DFT results

rVV10 run on GeAs₂Te₄ (R3̄m, No. 166), substitutional Bi impurity at the As site, 7.14% Bi doping (remark: doubtful: a reported test of magnetic order or of stability may not show what is said of it) finished: calculated largest spacing between adjacent energy levels near the Fermi level = 0.360 eV, calculated gap between the highest occupied and lowest unoccupied levels = 0.360 eV